- CSi₅Sn₄ (R3m, No. 160), under 3 GPa pressure: r2SCAN meta-GGA ΔV/V_0 -3.646 %
- MgSn2Bi2 (R-3m): OFR2 electronic DOS in a window of about ±0.2 eV centered on the Fermi energy 0.315 states/eV per atom
- MgPbSe₄Sn₂ (P2/m, No. 10), +3.6% shear, axes [100] and [010]: DFT (PBEsol) energy relative to the unstrained structure 2.902 meV/atom, σ_shear 1.016 GPa
- Hg₇Se₅Te₂ (R3m, No. 160): r2SCAN meta-GGA V/N 31.3 A^3/atom
- Al₂AsBa₄Ge₂P (Pm, No. 6): DFT (PBEsol) V/N 32.2 A^3/atom
- CrNb₈ (I4/mmm, No. 139): r²SCAN+rVV10 V/N 17.2 A^3/atom
- monoclinic benzene (C₆H₆) (P2₁/c, No. 14), under 3 GPa pressure: HSE06+D3 conduction-band effective mass 1.06 m_e
- C₁₆H₄₈Ge₄Al₂P₂ (P1̄, No. 2): GW (G0W0@PBE) computed smallest direct gap 6.103 eV